Calculated properties

At the HSE06 level, CsSn2Cl5 in Ima2 shows a calculated minimum direct band gap of 4.04 eV and a calculated band gap in the presence of spin-orbit coupling of 3.88 eV.

At the strained cells' stresses (r2SCAN+rVV10) level, Mg₂P₂Se₆ in P-31m, No. 162 (temperature: 300, carriers: holes, doping: 19) shows a longitudinal elastic constant c_l (input to AMSET) of 48 GPa.

According to r2SCAN, SnNaAs in Pca2₁, No. 29 has an E_form of -0.3 eV per atom.

At the Boltzmann equation in r2SCAN level, GaCuSi₂As₄ in I-42m, No. 121 (temperature: 300) shows a κ_l,avg at T = 300 K (r²SCAN) of 30.3 W/m·K, a lattice contribution to the thermal conductivity along the least conducting axis at 300 K, calculated by solving the BTE with the r²SCAN functional of 23.99 W/m·K, a lattice thermal conductivity anisotropy ratio κ_max/κ_min at 300 K (BTE, r2SCAN) of 1.39, a mean relative spectral width of the phonon modes at 300 K from Boltzmann transport theory at the r²SCAN level of 0.5 % and a fractional contribution of intermode tunnelling to κ_ph at T = 300 K from the phonon Boltzmann equation in r2SCAN of 0.0 %.